{"compound": "trigonal ordered WSe1.5S0.5", "space_group": "P3m1, No. 156", "method": "r2SCAN+rVV10", "enthalpy of formation [eV atom⁻¹]": -0.7}
{"compound": "monoclinic Ba2 O8 Pb3", "space_group": "C2/m, No. 12", "method": "r2SCAN", "bulk elastic modulus [GPa]": 87}
{"compound": "monoclinic As1 In1 O6 Si1", "space_group": "P2/m, No. 10", "system": "temperature: 300", "method": "r2SCAN", "highest principal lattice thermal conductivity (LTC) at 300 K from an r2SCAN phonon BTE calculation [W/(m·K)]": 21.63, "direction-averaged phonon thermal conductivity of the isotopically pure crystal at 300 K from the Boltzmann transport equation with r2SCAN [W/(m·K)]": 19.60, "fractional four-phonon contribution to the inverse lifetime of heat-carrying phonons at 300 K from Boltzmann transport theory at the r2SCAN level [%]": 3.2, "MFP below which phonons contribute 50% of κ_lat at 300 K (r²SCAN, BTE) [nm]": 77.7, "BTE-calculated LTC along the a axis at 300 K using r2SCAN [W/(m·K)]": 21.63, "lattice contribution to the thermal conductivity along b at 300 K (Boltzmann transport, r2SCAN meta-GGA) [W/(m·K)]": 19.56}
{"compound": "cubic Ba4 Ge12 P4 Pt3 Si4", "space_group": "P-43n, No. 218", "method": "HSE06", "theoretical electronic band gap [eV]": 0.6}